Computed values

Task: estimate the SevenNet-l3i5 (machine-learned potential) result for Y4NbV3Si4 in #121.
Answer: shear modulus (Hill average) 31.66 GPa, Young's modulus (Hill average) 84.38 GPa, elastic constant C11 156.7 GPa, elastic constant C12 34.50 GPa, elastic constant C13 61.11 GPa and elastic constant C33 130.1 GPa

Q: What does PET-OMAD-S (machine-learned potential) give for CaCd5 in #191?
A: The shear modulus (Hill average) is 25.82 GPa, the Young's modulus (Hill average) is 66.73 GPa, the elastic constant C11 is 83.95 GPa, the elastic constant C12 is 33.14 GPa, the elastic constant C13 is 36.14 GPa and the elastic constant C33 is 106.9 GPa.

Task: estimate the SevenNet-0 (machine-learned potential) result for CaRhSi in P4/nmm.
Answer: shear modulus (Hill average) 31.03 GPa, Young's modulus (Hill average) 79.78 GPa, elastic constant C11 134.4 GPa, elastic constant C12 63.43 GPa, elastic constant C13 38.64 GPa and elastic constant C33 62.86 GPa

Task: estimate the SevenNet-0+D3(BJ) (machine-learned potential) result for Li2YO6I in R-3.
Answer: shear modulus (Hill average) 51.37 GPa, Young's modulus (Hill average) 132.0 GPa, elastic constant C11 182.9 GPa, elastic constant C12 57.91 GPa, elastic constant C13 72.84 GPa and elastic constant C33 147.9 GPa

Task: estimate the GGA-PBEsol result for GaB2P3 in #156.
Answer: shear modulus (Hill average) 84.68 GPa, Young's modulus (Hill average) 206.7 GPa, elastic constant C11 225.1 GPa, elastic constant C12 55.48 GPa, elastic constant C13 62.27 GPa and elastic constant C33 312.3 GPa

Q: What does PET-OMat-S (machine-learned potential) give for Hf2ZrIn3 in #65?
A: The shear modulus (Hill average) is 47.50 GPa, the Young's modulus (Hill average) is 122.4 GPa, the Poisson's ratio (Hill average) is 0.288, the longitudinal speed of sound in a polycrystal is 3.988 km/s, the transverse speed of sound in a polycrystal is 2.174 km/s and the elastic Debye temperature is 258.3 K.

Task: estimate the GGA-PBEsol result for LiBeZrAu in #216.
Answer: shear modulus (Hill average) 47.85 GPa, Young's modulus (Hill average) 126.7 GPa, elastic constant C11 155.7 GPa, elastic constant C12 102.0 GPa and elastic constant C44 70.37 GPa

Task: estimate the PET-OMat-S (machine-learned potential) result for Zr2Au4ZnAl in #164.
Answer: shear modulus (Hill average) 42.40 GPa, Young's modulus (Hill average) 114.6 GPa, elastic constant C11 177.2 GPa, elastic constant C12 109.9 GPa, elastic constant C13 91.32 GPa and elastic constant C33 219.2 GPa

Task: estimate the SevenNet-l3i5 (machine-learned potential) result for Cd3Zn4O7 in #160.
Answer: shear modulus (Hill average) 25.54 GPa, Young's modulus (Hill average) 71.27 GPa, elastic constant C11 150.8 GPa, elastic constant C12 86.30 GPa, elastic constant C13 87.28 GPa and elastic constant C33 208.6 GPa

Task: estimate the PET-OMat-S (machine-learned potential) result for CuHf2Bi3 in P-4m2.
Answer: shear modulus (Hill average) 36.57 GPa, Young's modulus (Hill average) 95.26 GPa, elastic constant C11 107.3 GPa, elastic constant C12 68.94 GPa, elastic constant C13 57.11 GPa and elastic constant C33 144.4 GPa

Q: What does GGA-PBEsol give for ordered Cs0.5Rb0.5F in #123?
A: The shear modulus (Hill average) is 11.87 GPa, the Young's modulus (Hill average) is 31.78 GPa, the elastic constant C11 is 87.05 GPa, the elastic constant C12 is 5.83 GPa and the elastic constant C13 is 6.82 GPa.

Q: What does PET-OMat-S (machine-learned potential) give for Pt4Mg3In5 in P-43m?
A: The shear modulus (Hill average) is 13.70 GPa, the Young's modulus (Hill average) is 38.93 GPa, the highest zone-centre vibration of the computed cell is 217.6 cm⁻¹, the energy of mixing from PtIn2 and PtMg2 in the Fm-3m structure is -28.94 meV/atom, the Poisson's ratio (Hill average) is 0.421 and the longitudinal speed of sound in a polycrystal is 3.335 km/s.

Task: estimate the PET-OMat-S (machine-learned potential) result for PbGeSi in #12.
Answer: shear modulus (Hill average) 21.45 GPa, Young's modulus (Hill average) 56.13 GPa, Poisson's ratio (Hill average) 0.309, longitudinal speed of sound in a polycrystal 3.562 km/s, transverse speed of sound in a polycrystal 1.874 km/s and elastic Debye temperature 205.7 K

Task: estimate the GGA-PBEsol result for Rb2SrOsO6 in #225.
Answer: shear modulus (Hill average) 40.36 GPa, Young's modulus (Hill average) 103.4 GPa, elastic constant C11 169.1 GPa, elastic constant C12 33.82 GPa, elastic constant C44 28.18 GPa and Poisson's ratio (Hill average) 0.281

Q: What does PET-OMat-S (machine-learned potential) give for MgHgZn2Te4 in R3m?
A: The shear modulus (Hill average) is 15.99 GPa, the Young's modulus (Hill average) is 41.92 GPa, the elastic constant C11 is 59.38 GPa, the elastic constant C12 is 27.79 GPa, the elastic constant C13 is 22.21 GPa and the elastic constant C33 is 69.96 GPa.

Task: estimate the MACE-MPA-0 (machine-learned potential) result for TiRhAl in #194.
Answer: shear modulus (Hill average) 40.13 GPa, Young's modulus (Hill average) 111.0 GPa, elastic constant C11 286.9 GPa, elastic constant C12 151.7 GPa, elastic constant C13 96.50 GPa and elastic constant C33 200.0 GPa

Q: What does PET-OMAD-S (machine-learned potential) give for LaAgOS (lanthanum silver oxysulfide) in #129?
A: The shear modulus (Hill average) is 33.53 GPa, the Young's modulus (Hill average) is 88.15 GPa, the elastic constant C11 is 135.8 GPa, the elastic constant C12 is 39.16 GPa, the elastic constant C13 is 53.75 GPa and the elastic constant C33 is 151.2 GPa.

Q: What does PET-OMat-S (machine-learned potential) give for Cu2SnSeTe2 in Cmc21?
A: The shear modulus (Hill average) is 16.77 GPa, the Young's modulus (Hill average) is 45.08 GPa, the Poisson's ratio (Hill average) is 0.344, the longitudinal speed of sound in a polycrystal is 3.483 km/s, the transverse speed of sound in a polycrystal is 1.698 km/s and the elastic Debye temperature is 187.9 K.

Task: estimate the GGA-PBEsol result for Cu2Hg2Sc2TeS5 in P1.
Answer: shear modulus (Hill average) 11.70 GPa, Young's modulus (Hill average) 33.06 GPa, Poisson's ratio (Hill average) 0.413, longitudinal speed of sound in a polycrystal 3.811 km/s and transverse speed of sound in a polycrystal 1.468 km/s

Task: estimate the PET-OMat-S (machine-learned potential) result for TaNbSi3C5 in #156.
Answer: shear modulus (Hill average) 90.53 GPa, Young's modulus (Hill average) 234.4 GPa, elastic constant C11 348.4 GPa, elastic constant C12 104.3 GPa, elastic constant C13 104.6 GPa and elastic constant C33 388.9 GPa

Task: estimate the PET-MAD-S 1.6 (machine-learned potential) result for ordered AlAs0.5Sb0.5 in #122.
Answer: shear modulus (Hill average) 33.22 GPa, Young's modulus (Hill average) 83.68 GPa, elastic constant C11 87.94 GPa, elastic constant C12 42.92 GPa, elastic constant C13 43.28 GPa and elastic constant C33 87.09 GPa

Q: What does PET-MAD-S 1.6 (machine-learned potential) give for Be3Cd5S8 in #160?
A: The shear modulus (Hill average) is 21.12 GPa, the Young's modulus (Hill average) is 57.28 GPa, the elastic constant C11 is 86.50 GPa, the elastic constant C12 is 48.47 GPa, the elastic constant C13 is 47.51 GPa and the elastic constant C33 is 152.5 GPa.

Q: What does GGA-PBEsol give for HfSSe in #62?
A: The shear modulus (Hill average) is 37.83 GPa, the Young's modulus (Hill average) is 98.61 GPa, the Poisson's ratio (Hill average) is 0.303, the longitudinal speed of sound in a polycrystal is 4.145 km/s and the transverse speed of sound in a polycrystal is 2.203 km/s.

Q: What does PET-OMat-S (machine-learned potential) give for Ta3Mo3Al2C4 in #164?
A: The shear modulus (Hill average) is 114.8 GPa, the Young's modulus (Hill average) is 290.8 GPa, the elastic constant C11 is 353.1 GPa, the elastic constant C12 is 114.2 GPa, the elastic constant C13 is 153.3 GPa and the elastic constant C33 is 317.3 GPa.